compound  space group  method  atomic volume [Å3/atom]
SnNi₂Se₃  P-3m1  MACE-MPA-0 (machine-learned potential)  19
MgNi₂Cu₃  R-3m  MACE-MPA-0 (machine-learned potential)  12
Li₂SiGe₃As₆  P1  PET-MAD-S 1.6 (machine-learned potential)  23
Ti₄CO  I4₁md  SevenNet-0 (machine-learned potential)  13